Calculated properties

## triclinic Be8GaTe12Zn3 (space group P1)
r²SCAN, without spin-orbit coupling, averaged at 300 K, over all directions results
average hole effective mass: 3.42 m_0

## hexagonal Hf2N4YZr (space group P63/mmc), (10-12) slab
DFT-r2SCAN results
γ_surf: 2.0 J/m2

## rhombohedral Fe2Mn4V5 (space group R-3m), (11-20) slab
DFT-r2SCAN results
γ_surf: 2.4 J/m2

## Sr2Al(PO4)(OH)4 (space group I-4)
HSE06 with spin-orbit coupling where it matters, over all directions results
m_e*: 0.47 m_0

## Zr3TlC2 (space group P63/mmc)
DFT-r2SCAN results
volume per atom: 17 Å3/atom

## Heusler Co2GeMn, (331) slab
DFT-r2SCAN results
γ_surf: 2.3 J/m2

## willemite (O4SiZn2), neutral vacant O site (Va_O)
DFT-HSE06 results
net magnetic moment of the vacancy supercell relative to the pristine supercell: 0.00 μB

## SnO(SO4) (space group C2/c)
DFT-HSE06 results
computed E_g^dir: 4.35 eV
computed E_g^SOC: 4.34 eV
crystallographic density D_x: 4.30 g/cm³
formation energy with respect to competing phases: 39 meV per atom

## cubic BaPt4Sm (space group F-43m)
DFT-r2SCAN results
G-modulus: 48 GPa
E-modulus: 129 GPa

## rhombohedral PbSrTe2 (space group R-3m), neutral vacant Te site (Va_Te)
r²SCAN+rVV10 results
net magnetic moment of the vacancy supercell relative to the pristine supercell: 0.00 μB

## PbHg6Al8Te20 (space group I-4)
r²SCAN+rVV10 results
crystallographic density D_x: 6.05 g/cm³
formation energy with respect to competing phases: 32 meV per atom
cohesive energy: 2.88 eV/atom

## triclinic Ga2S5Zn2 (space group P1)
DFT-r2SCAN results
G-modulus: 32 GPa
E-modulus: 80 GPa